Simulation summary

With r²SCAN, we obtain for CPb (space group P-6m2) (remark: doubtful: it includes the strain energy of another functional's geometry) an E_f of 1.94 eV per atom.